r2SCAN+SOC predicts that Cl_O in cubic Rb2AcOsO6 in No. 225 (16.7% Cl doping) has a density of states within about 0.4 eV of the Fermi level of 0.530 states/eV per atom.
EAM (force field) predicts that triclinic CoPt4Cu5 in No. 2 has a bulk modulus of 180 GPa.
DFT-r2SCAN gives Br_I in rhombohedral FrICl2 in No. 166 (1 out of 8) a lattice constant a of 6.440 Å, a lattice constant c of 12.46 Å, a mean distance from the doped site to its 2 nearest neighbours of 2.418 Å and a change in volume per atom of -0.794 %.
DFT-r2SCAN predicts that Cr_Ti (site 1 of 2) in D024 TiPd3 (1 out of 12) has a density of states within about 0.4 eV of the Fermi level of 0.349 states/eV per atom, a spin polarisation near the Fermi level of 15.30 %, a net spin moment of the cell of 3.651 μB and a largest spin moment on one atom of 3.529 μB.
PET-OMat-S (machine-learned potential) predicts that Se_N (next to 1 P) in wurtzite-derived Zn2PN3 (1 out of 18) has a substitution energy of 2.63 eV.
DD-r2SCANH predicts that Ca_Rb in orthorhombic CsRb2MgBr5 in No. 71 (1 out of 8) has a computed widest gap near the Fermi level of 5.319 eV and a largest spin moment on one atom of 0.060 μB.
DFT-r2SCAN predicts that the (001) surface plane of monoclinic SrYAgSe3 in No. 11 (8.9 Å slab) has a surface energy of 0.42 J/m2.
MACE-MPA-0 (machine-learned potential) predicts that N_i (q = 0) in hexagonal Mg15Si in No. 187 (supercell size: 48 atoms, chemical potential limit: Si-rich) has a formation energy of -1.30 eV.
DFT-r2SCAN gives the (11-20) surface plane of trigonal KMnSbI6 in No. 149 (11.3 Å slab) (remark: doubtful: the result may have an error that comes from the set-up or the analysis) a largest spin moment on one atom of 4.598 μB.
DFT-r2SCAN gives Fe_Ni in cubic CoNiZn2 in No. 225 (1 out of 8) a density of states within about 0.4 eV of the Fermi level of 0.608 states/eV per atom, a spin polarisation near the Fermi level of -31.40 %, a net spin moment of the cell of 12.71 μB and a largest spin moment on one atom of 2.871 μB.
SevenNet-l3i5 (machine-learned potential) gives monoclinic MgIn2 in No. 15 (remark: doubtful) a formation energy of -0.05 eV/atom.
LDA (VWN) gives Pd_Ge in cubic Cr3Ge in No. 223 (25% Pd doping) a density of states within about 0.4 eV of the Fermi level of 0.850 states/eV per atom.